Calculated properties

ZnTl2GeS4 in I-42m | r2SCAN meta-GGA | formation energy from the elements: -0.61 eV/atom
Ru2SrP2 in I4/mmm | r2SCAN meta-GGA | formation energy from the elements: -1.05 eV/atom
AuNiTe in P4/nmm | MACE-MPA-0 (machine-learned potential) | formation energy from the elements: -0.03 eV/atom
Ag2Au4YLa5 in I4mm | optB86b-vdW (remark: doubtful: it includes the strain energy of another functional's geometry) | formation energy from the elements: -0.64 eV/atom
TlCr2 in I4/mmm | DFT (PBEsol) | formation energy from the elements: 0.56 eV/atom
LuInSe2 in Cm | HSE06 hybrid DFT | formation energy from the elements: -1.40 eV/atom
AlAgSiTe4 in I-4 | DFT-LDA | formation energy from the elements: -0.19 eV/atom
titanium dioxide in I4/mmm | vdW-DF2 | formation energy from the elements: -3.34 eV/atom [observed: TiO2 (phase not stated): formation enthalpy = -939.7 kJ/mol (298.15 K)]
Sc4Se3O4 in Amm2 | r2SCAN+D3(BJ)-ATM | formation energy from the elements: -2.94 eV/atom
K5H4Br in Immm | PET-MAD-S 1.6+D3(BJ) (machine-learned potential) | formation energy from the elements: -0.66 eV/atom
Rb6H4IBr in C2/m | r2SCAN meta-GGA | formation energy from the elements: -0.79 eV/atom
GaAlAg2SSe3 in P1 | DFT-LDA | formation energy from the elements: -0.56 eV/atom
InGaO3 in Cmc21 | r2SCAN+D3(BJ) | formation energy from the elements: -1.92 eV/atom
AuCu4In in F-43m | PET-OMat-S (machine-learned potential) | formation energy from the elements: -0.02 eV/atom
InGaSc3N5 in Imm2 | r2SCAN meta-GGA | formation energy from the elements: -1.28 eV/atom
Sn6Se2Te3S in C2 | optB86b-vdW (remark: doubtful: it includes the strain energy of another functional's geometry) | formation energy from the elements: -0.38 eV/atom